According to PBEsol, a (100)-oriented Ni<sub>2</sub>Ce<sub>2</sub>Mg surface (P4/mbm, tetragonal) (thickness t = 11.2 Å) has a near-Fermi-level density of states (DOS, window half-width ≈ 0.2 eV) of 2.191 states/eV per atom, a spin polarisation in the vicinity of the Fermi level of 34.97 % and a maximum spin magnetic moment on a single atom of 0.713 Bohr magnetons. According to PBEsol, a (001)-oriented Nb<sub>2</sub>TiGe<sub>6</sub> surface (C222, orthorhombic) (thickness t = 13.5 Å) has a near-Fermi-level density of states (DOS, window half-width ≈ 0.2 eV) of 0.713 states/eV per atom. At the HSE06 level, L12 TaIr3 (Pm-3m) shows a near-Fermi-level density of states (DOS, window half-width ≈ 0.2 eV) of 0.217 states/eV per atom and a Fermi velocity averaged over the Fermi surface of 8.348 10⁵ m/s. According to HSE06, the (100) surface of Ta2NbW5 (I4/mmm) (4.5 Å film) has a near-Fermi-level density of states (DOS, window half-width ≈ 0.2 eV) of 0.903 states/eV per atom. According to PBEsol, a (0001)-oriented W<sub>5</sub>Ta<sub>2</sub> surface (R-3m, rhombohedral) (thickness t = 19.3 Å) has a near-Fermi-level density of states (DOS, window half-width ≈ 0.2 eV) of 0.626 states/eV per atom. According to vdW-DF-cx, the (11-20) surface of TiNbMo2N4 (P-6m2) (7.1 Å film) has a near-Fermi-level density of states (DOS, window half-width ≈ 0.2 eV) of 0.539 states/eV per atom. At the r²SCAN+rVV10 level, a (10-10)-oriented La<sub>2</sub>BaSe<sub>3</sub> surface (P-3m1, trigonal) (thickness t = 11.3 Å) shows a near-Fermi-level density of states (DOS, window half-width ≈ 0.2 eV) of 0.578 states/eV per atom. According to r2SCAN, a two-dimensional structure of Hf<sub>2</sub>SiAsTe<sub>2</sub> (P-4m2, tetragonal) (N = 2 layers) has a near-Fermi-level density of states (DOS, window half-width ≈ 0.2 eV) of 0.206 states/eV per atom. According to N12, a (001)-oriented GaIn<sub>6</sub>Mg<sub>5</sub> surface (Immm, orthorhombic) (thickness t = 20.2 Å) (remark: doubtful) has a near-Fermi-level density of states (DOS, window half-width ≈ 0.2 eV) of 0.394 states/eV per atom. According to r2SCAN, a two-dimensional structure of In<sub>2</sub>ScSe<sub>4</sub> (R-3m, rhombohedral) (N = 2 layers) has a near-Fermi-level density of states (DOS, window half-width ≈ 0.2 eV) of 0.520 states/eV per atom. According to PBEsol, Sn<sub>2</sub>Zn<sub>2</sub>Y (Cmcm, orthorhombic) (remark: doubtful) has a near-Fermi-level density of states (DOS, window half-width ≈ 0.2 eV) of 0.243 states/eV per atom. At the rev-vdW-DF2 level, a two-dimensional structure of ReW<sub>2</sub>S<sub>6</sub> (Cm, monoclinic) (1-layer-thick film) shows a near-Fermi-level density of states (DOS, window half-width ≈ 0.2 eV) of 0.518 states/eV per atom. At the HSE06 level, a (110) film of NbRhAl2 (about 8 Å thick (on the ordered crystal's own axes), with Co for the outermost Al) shows a near-Fermi-level density of states (DOS, window half-width ≈ 0.2 eV) of 0.450 states/eV per atom, a spin polarisation in the vicinity of the Fermi level of 20.04 % and a maximum spin magnetic moment on a single atom of 1.950 Bohr magnetons. At the vdW-DF3-opt1 level, CuRuYLa (F-43m, cubic) shows a near-Fermi-level density of states (DOS, window half-width ≈ 0.2 eV) of 0.682 states/eV per atom and a Fermi velocity averaged over the Fermi surface of 4.565 10⁵ m/s. At the r2SCAN level, the (11-20) surface of PdNi3 (R-3m) (7.7 Å film) shows a near-Fermi-level density of states (DOS, window half-width ≈ 0.2 eV) of 0.988 states/eV per atom, a spin polarisation in the vicinity of the Fermi level of -73.74 % and a maximum spin magnetic moment on a single atom of 0.952 Bohr magnetons. According to r2SCAN, a (100) film of Sc3SiSe (about 15 Å thick (on the ordered crystal's own axes)) has a near-Fermi-level density of states (DOS, window half-width ≈ 0.2 eV) of 0.897 states/eV per atom. According to HSE06, the (10-10) surface of MoCo5 (P-62m) (3.8 Å film) has a near-Fermi-level density of states (DOS, window half-width ≈ 0.2 eV) of 0.129 states/eV per atom, a spin polarisation in the vicinity of the Fermi level of -5.47 % and a maximum spin magnetic moment on a single atom of 2.376 Bohr magnetons. At the OFR2 level, NiIrBaSi<sub>2</sub> (I-4m2, tetragonal) shows a near-Fermi-level density of states (DOS, window half-width ≈ 0.2 eV) of 0.528 states/eV per atom. According to LDA, the (100) face of Zr6MoAg (No. 12) (7.0 Å film) has a near-Fermi-level density of states (DOS, window half-width ≈ 0.2 eV) of 1.249 states/eV per atom. According to HSE06, the (11-20) surface of V4ZnGeC2 (P-6m2) (7.3 Å film) has a near-Fermi-level density of states (DOS, window half-width ≈ 0.2 eV) of 0.462 states/eV per atom. At the r2SCAN level, a slab model of the (100) surface of AlGa<sub>3</sub>Zr<sub>3</sub> (ca. 10 Å thick, in the ordered crystal's own setting) shows a near-Fermi-level density of states (DOS, window half-width ≈ 0.2 eV) of 0.417 states/eV per atom. At the vdW-DF2 level, a (100)-oriented Ni<sub>2</sub>SrSi<sub>2</sub>N surface (I4/mmm, tetragonal) (thickness t = 9.5 Å) shows a near-Fermi-level density of states (DOS, window half-width ≈ 0.2 eV) of 0.496 states/eV per atom. According to r2SCAN, a (100)-oriented Mo<sub>8</sub>Ti surface (C2/m, monoclinic) (thickness t = 12.0 Å) has a near-Fermi-level density of states (DOS, window half-width ≈ 0.2 eV) of 0.592 states/eV per atom. At the HSE06 level, the (100) surface of HfCo2Al5 (I4/mmm) (9.8 Å film) shows a near-Fermi-level density of states (DOS, window half-width ≈ 0.2 eV) of 0.406 states/eV per atom. According to PBEsol, Nb<sub>3</sub>Hf<sub>2</sub>C<sub>2</sub>N<sub>3</sub> (C2/m, monoclinic) has a near-Fermi-level density of states (DOS, window half-width ≈ 0.2 eV) of 0.379 states/eV per atom, a Hill shear modulus of 171.0 GPa, a modulus of elasticity (Hill average) of 428.8 GPa, a polycrystalline Poisson's ratio ν (Hill average) of 0.254, a longitudinal sound velocity v<sub>l</sub> (polycrystalline) of 7.044 km s⁻¹ and a polycrystalline shear wave velocity of 4.047 km s⁻¹. At the HSE06 level, Al<sub>2</sub>CuPt<sub>3</sub> (P4/mmm, tetragonal) shows a near-Fermi-level density of states (DOS, window half-width ≈ 0.2 eV) of 0.230 states/eV per atom. At the MVS level, CoTi2Si2 (P4/mbm) shows a near-Fermi-level density of states (DOS, window half-width ≈ 0.2 eV) of 0.452 states/eV per atom. According to PBEsol, a (100)-oriented Ag<sub>2</sub>SrSbAs surface (P4/nmm, tetragonal) (thickness t = 6.9 Å) (remark: doubtful) has a near-Fermi-level density of states (DOS, window half-width ≈ 0.2 eV) of 0.523 states/eV per atom. At the HSE06 level, Ag3In2Sn2 (C2/m) shows a near-Fermi-level density of states (DOS, window half-width ≈ 0.2 eV) of 0.281 states/eV per atom. According to r²SCAN+D3(BJ)-ATM, a (110)-oriented AgPd<sub>2</sub>W surface (P4/mmm, tetragonal) (thickness t = 3.9 Å) has a near-Fermi-level density of states (DOS, window half-width ≈ 0.2 eV) of 0.686 states/eV per atom. At the r²SCAN+SOC level, a (101)-oriented CuAg<sub>3</sub> surface (P4/nmm, tetragonal) (thickness t = 8.4 Å) shows a near-Fermi-level density of states (DOS, window half-width ≈ 0.2 eV) of 0.349 states/eV per atom. According to vdW-DF3-opt2, ZnCu<sub>6</sub> (R-3, rhombohedral) has a near-Fermi-level density of states (DOS, window half-width ≈ 0.2 eV) of 0.275 states/eV per atom.